With PBE+U, we obtain for Fe₂CoZn₇O₁₀ (iron cobalt zinc oxide) (P1, No. 1) a lattice constant a of 3.299 Å, a lattice constant b of 3.300 Å and a lattice constant c of 26.61 Å. Calculations on wurtzite zinc selenide with PBE+D3(BJ) yield a lattice constant a of 3.993 Å, a lattice constant c of 6.571 Å, a density of 5.283 g/cm³, a mean distance to the nearest neighbour of 2.451 Å and a shortest distance from Zn to another atom of 2.451 Å. When ZnSe (P63mc) is measured, a = 3.98, c = 6.53 Å (wurtzite) and the density is 5.26 g/cm³ (wurtzite, 300 K).